* intermetallic SrLaBi (space group I4/mmm, #139): PET-OMat-S (machine-learned potential) (remark: without LO-TO splitting) maximum zone-center phonon frequency (no LO-TO splitting) 106 cm-1
* ThScAs2 (space group P4/mmm): LDA (VWN) (remark: doubtful: it includes the strain energy of another functional's geometry) alloy formation enthalpy from the Fm-3m parent compounds ThAs and ScAs 113.5 meV per atom
* YAl2 (space group Fd-3m), neutral Y-on-Al antisite, 24-atom cell: r²SCAN mean outward NN displacement Δr around the defect 0.103 Å, largest displacement magnitude among host-lattice atoms 0.105 Å
* InGaAl2Sb4 (space group Pm): PET-OMat-S (machine-learned potential) V/N 32 Å^3/atom
* Mo2AsP (space group Pmn21), (100) surface, 4.9 Å film: r²SCAN work function 4.6 eV
* Ti2CN (space group R-3m): r²SCAN electronic DOS in a window of about ±0.2 eV centered on the Fermi energy 0.321 states/eV per atom, average electron speed at the Fermi level 6.222 10⁵ m/s
* LaAlO3 (lanthanum aluminum oxide) (space group Cmcm, #63), point defect Mg_Al (site 2 of 2), 1/6 substitution: r²SCAN total magnetization of the cell 1 Bohr magnetons, maximum local spin moment 0.187 Bohr magnetons
* SnSiO4 (space group C222_1, #20), point defect Cl_O (site 2 of 2), 6.25% Cl doping: PBE0@PBE (remark: doubtful) calculated largest E_g near the Fermi energy 2.327 eV
* TaW2CN2 (space group Cm, #8): GGA-PBEsol (remark: doubtful: it includes the strain energy of another functional's geometry) E_f -0.7 eV/atom
* anatase HfO2 (space group I41/amd), (001) surface, 7.9 Å film: SevenNet-0 (machine-learned potential) surface energy γ 1.3 J/m²
* CdZnO2 (cadmium zinc oxide) (space group P3m1, #156), point defect Mg_Zn, 25% Mg doping: WC calculated E_gap (HOMO-LUMO) 0.130 eV
* CdHgBr2I2 (space group P-4m2, #115), point defect Te_I, 1/8 substitution: PBE+D3(BJ) substitution energy E_sub 1.9 eV
* HfCoNiSi2 (hafnium cobalt nickel silicide) (space group C2/m, #12): r²SCAN electronic DOS in a window of about ±0.4 eV centered on the Fermi energy 0.585 states/eV per atom
* TiPBr, sheet: r²SCAN unit cell dimension a 3.565 Å, thickness d from the bottommost to the topmost atom 2.997 Å
* L12 AlCu3, point defect Sn_Cu, 1/24 substitution: GGA-PBE substitution energy E_sub 1.2 eV
* Sb4Se3Te3 (space group Pm, #6), sheet, layer count 1: PET-OMat-S+D3(BJ) (machine-learned potential) cleavage energy E_cl 0.5 J/m²
* Au2O3 (gold oxide) (space group Fdd2, #43), (010) face, d_slab = 12.8 Å: GGA-PBEsol ionisation energy 6.6 eV
* intermetallic Fe2Co (space group Fmmm, #69), (010) face, d_slab = 6.0 Å: GGA-PBEsol mean nearest-neighbor separation 2.389 Å, film thickness (nucleus to nucleus) 3.969 Å, minimum atomic pair distance r_min 2.353 Å
* MnP-type PtSi, (100) face, d_slab = 5.6 Å: GGA-PBEsol mean nearest-neighbor separation 2.377 Å, film thickness (nucleus to nucleus) 4.542 Å, minimum atomic pair distance r_min 2.363 Å
* Ge2C3 (space group R3m, #160): rev-vdW-DF2 electronic DOS in a window of about ±0.2 eV centered on the Fermi energy 0.130 states/eV per atom
* HfSiC2 (space group P3m1, #156), (11-20) face, d_slab = 6.6 Å: GGA-PBE (remark: doubtful: it includes the strain energy of another functional's geometry) surface energy γ 1.7 J/m²
* Pb4S3Se (space group R-3m): PET-OMat-S (machine-learned potential) V/N 28 Å^3/atom
* CoAgAs2 (space group P-3m1): DFT-LDA calculated E_gap 0.0 eV
* Si3GeSn2 (space group P3m1, #156), point defect P_Sn (next to 4 Si), 25% P doping: GGA-PBE unit cell dimension a 4.136 Å, unit-cell edge length c 9.848 Å, average distance from the impurity site to the 4 nearest atoms 2.390 Å, volumetric strain based on volume per atom -6.048 %